Computed values

monoclinic In$_{2}$AlAs$_{3}$ (space group Cc)
functional: r2SCAN+rVV10
density ρ: 5.10 g/cm^3
E$_{hull}$ (compound itself excluded from the hull): 4 meV per atom
atomisation energy per atom: 3.48 eV/atom

monoclinic CsAgHfTe$_{3}$(010) surface (space group P2$_{1}$/m)
functional: r2SCAN+rVV10
E$_{surf}$: 0.44 J/m2

Mg7Be8InS16 (space group P1)
functional: r2SCANh
formation energy: -1.31 eV/atom

rhombohedral NbReO$_{6}$ (space group R3m)
functional: HSEsol
formation energy: -2.04 eV/atom

rhombohedral KSc$_{2}$HfTaN$_{5}$(0001) surface (space group R3m)
functional: DFT-r2SCAN
E$_{surf}$: 0.67 J/m2

orthorhombic BePtBr$_{6}$(210) surface (space group Ibam)
functional: DFT-r2SCAN
E$_{surf}$: 0.03 J/m2

orthorhombic La$_{2}$Hf$_{3}$ (space group Cmcm)
functional: DFT-r2SCAN
density ρ: 9.36 g/cm^3
E$_{hull}$ (compound itself excluded from the hull): 95 meV per atom
atomisation energy per atom: 5.29 eV/atom
DOS at E$_{F}$: 0.67 per eV per atom

cubic Sc$_{12}$Co$_{6}$Sn (space group Im-3)
functional: DFT-r2SCAN
density ρ: 4.64 g/cm^3
E$_{hull}$ (compound itself excluded from the hull): 37 meV per atom
atomisation energy per atom: 4.47 eV/atom
DOS at E$_{F}$: 0.41 per eV per atom

monoclinic V$_{2}$Ni$_{4}$Cu$_{3}$(001) surface (space group C2/m)
functional: DFT-r2SCAN
vacuum work function: 4.92 eV

Mo2GaN (space group P-6m2)
functional: DFT-r2SCAN
formation energy: -0.28 eV/atom

rhombohedral BaPb$_{2}$As$_{2}$ (space group R-3m)
functional: vdW-DF3-opt2
vacuum level difference across the freestanding monolayer: 0.00 eV

rhombohedral GdAlTi$_{15}$Ge$_{15}$O$_{48}$ (space group R3)
functional: r2SCAN+U+rVV10
remark: the magnetic order is undecided
magnetic moment per atom: 0.09 μ_B/atom

tetragonal Hf$_{3}$Si (space group P4$_{2}$/n)
functional: DFT-r2SCAN
calculated electronic band gap: 0.00 eV

Sr3SiO (space group Pnma), interstitial H
functional: the study of a defect (r2SCAN, against HSE06's band edges)
energy of formation of the defect with the Fermi energy at the gap centre, in the growth limit that favours it: 0.80 eV

tetragonal YRu$_{2}$P$_{2}$ (space group I4/mmm)
functional: DFT-r2SCAN
density ρ: 7.54 g/cm^3
E$_{hull}$ (compound itself excluded from the hull): -26 meV per atom
atomisation energy per atom: 5.83 eV/atom
DOS at E$_{F}$: 0.38 per eV per atom

Zn4NiS5 (space group I-4)
functional: DFT-HSE06
largest local moment: 1.61 μB
net magnetization: 0.00 T
lowest energy among non-FM spin configurations, referenced to FM: -1 meV per magnetic atom

Ca2Sc2O5 (space group Pnma), interstitial H
functional: the study of a defect (r2SCAN, against HSE06's band edges)
energy of formation of the defect with the Fermi energy at the gap centre, in the growth limit that favours it: 1.20 eV

monoclinic BiOsSe (space group P2$_{1}$/c)
functional: DFT-r2SCAN
formation energy: -0.04 eV/atom

BaAl2C2 (space group I4/mmm)
functional: DFT-r2SCAN
formation energy: -0.21 eV/atom

BaPd(SeO3)2 (space group C2/c)
functional: DFT-HSE06
calculated min. direct gap: 3.79 eV
density ρ: 4.70 g/cm^3
E$_{hull}$ (compound itself excluded from the hull): -18 meV per atom

monoclinic K$_{2}$W$_{7}$S$_{16}$(010) surface (space group Pc)
functional: r2SCAN+rVV10
remark: perhaps lowered by a distortion
E$_{surf}$: 1.31 J/m2

hexagonal NbPd$_{3}$ (space group P6$_{3}$/mmc)
functional: DFT-r2SCAN
magnetic moment per atom: 0.00 μ_B/atom

orthorhombic SiH$_{2}$S (space group Amm2)
functional: DFT-HSE06
calculated min. direct gap: 4.65 eV

cubic PrTi$_{2}$Al$_{20}$ (space group Fd-3m), interstitial H atom
functional: DFT-r2SCAN
remark: 4f moments left out
H binding energy (one added atom): -0.46 eV
partial atomic volume of a single added H atom: 3.5 Å3
change in total magnetic moment of the cell on adding one H atom: 0.00 μB